Simulation summary

Calculations on CH₂ on Si-terminated HfSi(210) (b < c < a setting) with RPBE//rev-vdW-DF2 (remark: the same calculation in rev-vdW-DF2 missed its lab check) yield a formation energy (against CH4(g) and H2(g)) of 1.07 eV.

Calculations on missing O atom near the interface of amorphous Al₂O₃ with amorphous InGaZn₄O₇ (mixed Al/In/Zn coordination (1/1/1), 0.2 Å inside a-InGaZn₄O₇ from interface 2, EF at the top of the a-InGaZn₄O₇ valence band, μ set by molecular O₂) with HISS (remark: one site in one model; not checked against measurements) yield a formation energy (charge +1) of 1.53 eV and a formation energy (charge 0) of 3.94 eV.

With HISS, we obtain for the molecular O₂ interstitial defect in a-InGaZnO₄ cooled at a rate of 270 K ps⁻¹ (vs. gas-phase O₂, Fermi level set to the CB edge, site by a void, relaxed structure for q = 0: triplet O₂, zero metal coordination on each O) (remark: a learned potential made the glass; not checked against measurements, and a related check on crystals missed; without dispersion; one site in one model) a formation energy (charge 0) of 0.10 eV, a formation energy (charge -1) of -0.64 eV and a formation energy (charge -2) of -1.23 eV.

With optB88-vdW//rev-vdW-DF2, we obtain for RhF/Rh(111) (remark: the same calculation in rev-vdW-DF2 missed its lab check) a formation energy (against Rh(s), HF(g) and H2(g)) of 0.92 eV.